Relaxed structures from a DFT study of these cases:
- Ba4Ti3O10 (Fmm2)
- Ruddlesden-Popper Ba4Ti3O10; stress-free
- perovskite BaTiO3; stress-free
- rock-salt BaO; stress-free

They can include metastable forms, forms that only their symmetry keeps from distorting, and reference structures, such as a clean host or a free molecule. Many lattices were held, and may come from another functional. Learned potentials proposed many of the starting structures, and made any amorphous part.

A crystal, started in the Ruddlesden–Popper n = 3 structure (Ba4Ti3O10), relaxed in PBEsol with the lattice free:
{"group": "Fmm2", "cell": {"a": 5.649, "b": 29.002, "c": 5.661}, "sites": [["Ba", "8c", 0, 0.0677, 0.5049], ["Ba", "8c", 0, 0.2015, 0.5033], ["O", "8c", 0, 0.0682, 0.9915], ["O", "8c", 0, 0.2041, 0.9922], ["O", "8d", 0.2461, 0, 0.2393], ["O", "16e", 0.2467, 0.1371, 0.2416], ["Ti", "4a", 0, 0, 0.0168], ["Ti", "8c", 0, 0.1376, 0.0138]]}

A crystal, started in the Ruddlesden–Popper n = 3 structure (Ba4Ti3O10), relaxed in r2SCAN+rVV10 with the lattice free:
{"group": "Fmm2", "cell": {"a": 5.671, "b": 29.118, "c": 5.685}, "sites": [["Ba", "8c", 0, 0.0677, 0.5047], ["Ba", "8c", 0, 0.2018, 0.5033], ["O", "8c", 0, 0.0681, 0.9916], ["O", "8c", 0, 0.2038, 0.9926], ["O", "8d", 0.2452, 0, 0.2386], ["O", "16e", 0.2459, 0.137, 0.2409], ["Ti", "4a", 0, 0, 0.018], ["Ti", "8c", 0, 0.1374, 0.0152]]}

A crystal, started in the Ruddlesden–Popper n = 3 structure (Ba4Ti3O10), relaxed in LDA with the lattice free:
{"group": "Fmm2", "cell": {"a": 5.585, "b": 28.808, "c": 5.588}, "sites": [["Ba", "8c", 0, 0.0678, 0.5025], ["Ba", "8c", 0, 0.2017, 0.501], ["O", "8c", 0, 0.0682, 0.994], ["O", "8c", 0, 0.2042, 0.9947], ["O", "8d", 0.2478, 0, 0.2421], ["O", "16e", 0.2484, 0.1371, 0.2446], ["Ti", "4a", 0, 0, 0.0115], ["Ti", "8c", 0, 0.1377, 0.0074]]}
